r2SCAN meta-GGA gives Ni on Hf's site in monoclinic HfO2 [P21/c] (net spin 1 μB at charge -1 and 2 μB at charge -2) (remark: the spin is unsure; such energies were too low in their lab check) a vertical emission energy for radiative electron capture at charge state -1 of 2.30 eV and an optical ionization energy (vertical) for electron detrapping from charge -2 of 4.30 eV.

r²SCAN+rVV10 predicts that Sn-doped polar orthorhombic HfO₂ (Pca2₁) with Sn on 25% of cation sites (σ = 0, one Hf₂₄Sn₈O₆₄ SQS supercell, coherent polarization reversal with polar/spacer layer exchange) (remark: not checked against measurements) has a total energy change on polarization reversal with the dopant configuration frozen of -2.9 meV per formula unit and a spontaneous polarization Ps (half the switched charge along c) of 41.6 μC cm⁻².